Computed values

TASK gives an H atom in an interstitial position near the boundary between monoclinic HfO$_{2}$(001) and amorphous SiO$_{2}$ (4.4 Å deep in the amorphous SiO$_{2}$ measured from interface #2, number of bonds: 1 to O for charge +1 e, 1 to Si for charge -1 e) (remark: one site in one model; a metastable level in HSE06; the same calculation in HSE06 missed its lab check) a (0/-1) charge transition level above the VBM of monoclinic HfO$_{2}$ of 1.72 eV.